[r2SCAN] Ir2RhY3 [P4/mmm]: states at the Fermi level per eV per atom of its element (Y 4d) = 0.16, states at the Fermi level per eV per atom of its element (Rh 4d) = 0.28, states at the Fermi level per eV per atom of its element (Ir 5d) = 0.35
[r2SCAN] Pd7GeAs2 [I4/mmm]: states at the Fermi level per eV per atom of its element (Pd 4d) = 0.24, states at the Fermi level per eV per atom of its element (Ge 4s) = 0.053, states at the Fermi level per eV per atom of its element (Ge 4p) = 0.34, states at the Fermi level per eV per atom of its element (As 4s) = 0.031, states at the Fermi level per eV per atom of its element (As 4p) = 0.42